Calculated properties

Compound	Symmetry	Method	Remark	Magnetic moment [μB/atom]
potassium thorium oxide (KTh₂O₂)	No. 139	r2SCAN+rVV10	the magnetic order is undecided	0.14
β-FeSi₂	-	DFT (r2SCAN)	-	0.00
cesium gadolinium fluoride (CsGdF₄)	No. 51	DFT (r2SCAN)	the magnetic order is undecided	1.17
GeSiO₄	No. 152	hybrid DFT (HSE06)	-	0.00
Ba₂La₅As₂Se₃S₂	No. 139	DFT-PBEsol	-	0.00
strontium yttrium antimonide (SrYSb)	No. 129	r2SCAN+rVV10	the magnetic order is undecided	0.39
LuCdAsSe	Pnma	r2SCAN+rVV10	-	0.00
NbW₂S₅Cl	No. 6	HSE06+D3	-	0.00
zinc gallium tin arsenide (ZnGaSnAs₃)	No. 44	r2SCAN+rVV10	-	0.00
InNbMoO7	P-3	r2SCAN+rVV10	-	0.00
Li₂HgSiO₄	No. 31	DFT (r2SCAN)	-	0.00
orthorhombic CaZrO3	Pnma	DFT (r2SCAN)	-	0.00